DFT results

In3CuN2S2 (space group P-4m2) | DFT (r2SCAN) (remark: without LO-TO splitting) | highest phonon wavenumber at q = 0 (without LO–TO splitting): 514 1/cm